Simulation summary

With PBE+D3(BJ), we obtain for ordered Mg0.5Cd0.5Se0.5S0.5 [No. 8] (remark: doubtful: it includes the strain energy of another functional's geometry) a formation energy referenced to the P3m1 phases of MgCdS2 and MgCdSe2 of 6.237 meV atom⁻¹.